Simulation summary

GGA-PBEsol predicts that the band of the symmetric Si-N stretch of NH bonded to two Si (mixed with the rock of CH3 bonded to Si; Si-C stretch of CH3 bonded to Si; one mode per cell) at the reacting site after the step N-H* + SiMe3(NMe2) → N-SiMe3* + HNMe2 on Si(100)-(2×1):H,NH2 (one of each per dimer, NH2 at the same end of every dimer in a row) (cell area 1.2 nm²) (remark: not checked against measurements; the product may have lower forms) has an integrated IR absorption intensity per cell, polarised along the surface normal of 0.0 km/mol.